We ran HSE06 hybrid DFT on the (010) surface of Cu2GeO3 in Cc (10.6 Å film) and found that its E_vac − E_VBM is 6.60 eV.